When a rearranged form of fluorinated monoclinic HfO2(-111), with F, after replacing 0.8 O per nm² by 2 F each (1.31 nm² cell) is calculated with RPBE//r²SCAN+rVV10 (remark: a rebuilt layer, which a real surface needn't reach), the shift of the vacuum level from the unmodified surface (against the potential deep in the slab) is 0.43 eV.
When Si(111), H-capped at every top Si atom, with Br in place of 2.6 H per nm² (surface area of 1.15 nm² per cell) is calculated with RPBE//r²SCAN+rVV10 (remark: r2SCAN+rVV10 missed its lab check on level shifts), the shift of the vacuum level from the unmodified surface (against the potential deep in the slab) is 0.47 eV.